Computed values

The (110) facet of clinoenstatite-type magnesium metagermanate (top layer O, then Mg, from the bulk band edges) was studied in HSE06, where its ionization potential equals 8.2 eV.
Ge on the B site in stillwellite-type barium borophosphate was studied in r2SCAN with HSE06 band edges (remark: further charges may be stable), where its transition level above valence band (+1/-1) equals 3.63 eV and its transition level below conduction band (+1/-1) equals 3.90 eV.
The (010) facet of Al7BN8 (Cm) (top layer N, then Al4N2, from the bulk band edges) was studied in HSE06, where its ionization potential equals 6.1 eV.
A neutral Cl vacancy in CdI2-type vanadium dichloride (in the chlorine-rich limit) was studied in r2SCAN+U+rVV10, where its defect formation energy equals 4.5 eV.